Computed values

[GGA-PBE] cubic PtVSi (F-43m): average volume per atom = 16.4 A^3/atom
[rVV10] MoTe4Br (P-1), sheet, 2 layers: effective mass of electrons = 0.36 mₑ
[r²SCAN] tetragonal SnPbTe₂ (P4/mmm), (110) surface, thickness t = 9.5 Å: E_vac − E_VBM = 4.21 eV
[GGA-PBEsol] triclinic SnSi₂GeO₈ (P1): static k value = 5.3
[r2SCAN+rVV10] tetragonal ZrGeO₄ (I-4m2), (100) surface, thickness t = 7.7 Å: electron affinity χ = 3.73 eV
[GGA-PBEsol] monoclinic TaLuLaAsO₈ (Cm): calculated VBM–CBM gap = 2.55 eV
[GGA-PBEsol] orthorhombic SnPb (Pmma): unit-cell parameter a = 4.749 angstrom, length of lattice vector b = 4.770 angstrom, unit-cell edge length c = 6.718 angstrom, mass per unit volume = 7.112 g/cc, ⟨dNN⟩ = 2.887 angstrom, minimum nearest-neighbour distance = 2.861 angstrom
[r²SCAN] monoclinic MnCs₂Te₂ (C2/c), neutral hydrogen at an interstitial site (Hᵢ), 30-atom host supercell: total spin moment ms of the cell = 1 μ_B, largest on-site spin moment = 4.348 μ_B
[GGA-PBE] Bi-I, (11-20) surface, thickness t = 6.9 Å: electron affinity χ = 4.26 eV
[r²SCAN] orthorhombic MoTi (Cmmm), (100) surface, thickness t = 7.8 Å: calculated VBM–CBM gap = 0.00 eV
[Stillinger-Weber (force field)] monoclinic Zn₂HgCdSeS₃ (Pm): VRH shear modulus G = 29.44 GPa, VRH Young's modulus = 77.72 GPa, highest Γ-point phonon frequency of the simulation cell = 434.2 1/cm, mixing enthalpy with respect to Pm CdHgZn₂S₄ and Pm CdHgZn₂Se₄ = 12.98 meV atom⁻¹
[r²SCAN] NbSb2 (C2/m), (010) surface, 3.6 Å film: calculated VBM–CBM gap = 0.00 eV
[DFT-LDA] hexagonal PbGaY (P-62m), (10-10) surface, thickness t = 6.6 Å: workfunction = 3.45 eV
[GGA-PBE] cubic Rh₄MgCaO₈ (F-43m): calculated VBM–CBM gap = 1.06 eV
[r²SCAN] monoclinic MoW₂ (C2/m), (100) surface, thickness t = 4.8 Å: calculated VBM–CBM gap = 0.00 eV
[GGA-PBE] C40 NbSi2 (P6422), (0001) surface, 4.4 Å film: workfunction = 4.32 eV; vs experimental value: NbSi2 (P6222): work function 4.18 eV (298 K)
[HSEsol] rock-salt LiCl (Fm-3m), (001) surface, thickness t = 12.7 Å: calculated smallest direct gap = 7.132 eV; vs experimental value: bulk LiCl (rock salt, Fm-3m): band gap 9.4 eV (mostly low-temperature values)
[GGA-PBE] tetragonal GdNaO₂ (I4₁/amd), (001) surface, thickness t = 5.3 Å: largest on-site spin moment = 6.765 μ_B
[GGA-PBEsol] YNbO4 (P2/c), (001) surface, 13.1 Å film: ⟨dNN⟩ = 1.945 angstrom, height difference between the highest and lowest nuclei in the film = 12.60 angstrom, minimum nearest-neighbour distance = 1.826 angstrom
[DFT-LDA] NiGe, (010)-cut slab, t ≈ 10 Å, outermost Ni atoms replaced with Co (remark: doubtful): workfunction = 4.94 eV
[revPBE] hexagonal HfC (P6₃mc), neutral hafnium vacancy defect (VHf) (site 1 of 2), 32-atom host supercell (remark: doubtful: the moment doesn't fit the electron count, so bands are partly filled on this k-mesh): calculated widest gap in the density of states around EF = 0.459 eV, calculated energy gap between occupied and unoccupied states = 0.000 eV
[r²SCAN] m-HfO₂, (001) surface, thickness t = 5.3 Å (remark: doubtful: a label or description may not fit the structure that was computed): E_vac − E_VBM = 7.43 eV
[PBE+D3(BJ)] monoclinic Bi₃SbS₃Te₃ (Cm): average distance d_avg from S to the 3 nearest atoms = 2.748 angstrom
[r²SCAN] SnSi3O8 (Immm), neutral Sn-on-Si antisite (4-fold site), 36-atom cell: calculated widest gap in the density of states around EF = 3.900 eV, calculated energy gap between occupied and unoccupied states = 3.900 eV